Formula & Space group & Theory & Total (electronic + ionic) dielectric constant \\
\hline
MgCd$_2$S$_3$ & No. 36 & r2SCAN & 7.9 \\
YScN$_2$ & No. 166 & r2SCAN & 64.6 \\
ordered LiTa$_{0.5}$Nb$_{0.5}$O$_3$ & No. 146 & r2SCAN & 36.9 \\
layered lithium chromite & No. 166 & r2SCAN+U and HSE06 & 13.0 \\
NaAlMo2O8 & C2/c & r2SCAN & 7.6 \\
GaHfSbO$_6$ & No. 102 & r2SCAN & 15.7 \\
ZnGa$_2$SiAs$_4$ & No. 121 & r2SCAN & 13.2 \\
KMgP$_3$O$_9$ & No. 188 & r2SCAN & 5.2 \\
Pr$_2$Mn$_2$O$_3$Se$_2$ & No. 139 & r2SCAN and HSE06 & 24.5 \\
LaYSe3 & Pnma & r2SCAN and r2SCAN+rVV10 & 18.5 \\
FeSbSe & No. 14 & r2SCAN & 35.0 \\
Pd2HfF8 & C2/m & r2SCAN and HSE06 & 6.6 \\
1T-germanium(II) iodide & - & r2SCAN and r2SCAN+rVV10 & 42.5 \\
Bi2CoMnO6 & C2/c & r2SCAN+U and PBEsol+U & 46.6 \\
NbVO$_4$ & No. 109 & PBEsol+U & 127.0 \\
BeGeAs2 & I-42d & r2SCAN & 12.2 \\